bare TiN(100) against amorphous SiO2 terminated by 4.1 OH per nm², initial uptake of tricarbonyl(trimethylenemethane)ruthenium after the inhibitor pyrrole (100 Pa; a layer with a one-molecule gap in each cell wherever it stays), under 10 Pa of precursor by transition-state theory on rev-vdW-DF2//r2SCAN+rVV10 (no better than guessing on published processes) (remark: this method missed its lab check on sticking probabilities; first steps on ideal surfaces, not a film's selectivity; one patch of a glass that a learned potential made; the limits are for a further step that takes 1 s or no time; the reference surface relaxed to a lower form; the slab has a lower form; this approach missed its lab check on selectivity; uptake on SiO2 is rough; uptake on TiN(100) is rough) => lower end of the estimated range of log10 of the TiN(100) versus SiO2 uptake-rate ratio at 150 °C -6.3, lower end of the estimated range of log10 of the TiN(100) versus SiO2 uptake-rate ratio at 250 °C -5.1, lower end of the estimated range of log10 of the TiN(100) versus SiO2 uptake-rate ratio at 350 °C -4.1, upper bound of the log10 uptake-rate ratio of TiN(100) to SiO2 at 150 °C -0.3, upper bound of the log10 uptake-rate ratio of TiN(100) to SiO2 at 250 °C 2.2, upper bound of the log10 uptake-rate ratio of TiN(100) to SiO2 at 350 °C 4.1